DFT results

compound	space group	case	functional	result
monoclinic Hf1 Se2 Sn1 Te2 (100) surface	C2/m	d_slab = 12.5 Å	PBEsol	calculated band gap 0.00 eV
tetragonal scheelite BiVO4	I41/a	Cd substituting for V, 1 in 4	r2SCAN+rVV10	net spin moment of the cell 1 μB; largest spin moment on one atom 0.237 μB